First-principles data

amorphous SiO2 bearing 4.1 OH groups per square nanometer, C atom (in a molecule with no bond to the surface; bonded to 2 H and 2 C; one of 2 alike) of intact adsorbed BuOH, coverage = 0.69/nm2; PBEsol ΔSCF on r2SCAN+rVV10 geometries (remark: not checked against measurements; one small patch, and a learned potential made the glass; the surface is metastable, as it has a lower form); core-level C 1s binding-energy shift (relative to C bonded to 2 H and 2 C in gaseous BuOH, 1.52 and 1.52 Å from its heavy neighbours) -0.75 eV